Computed values

[GGA-PBEsol] Hg3Mg6SeS5Te3 [P31m]: energy of mixing ΔE_mix (reference states: HgMg2Se2Te and HgMg2S2Te, both in space group P3m1) = -1.358 meV atom⁻¹
[WC] monoclinic HgMg2SeSTe [Cm] (remark: doubtful: it includes the strain energy of another functional's geometry): energy of mixing ΔE_mix (reference states: HgMg2Se2Te and HgMg2S2Te, both in space group P3m1) = 0.426 meV atom⁻¹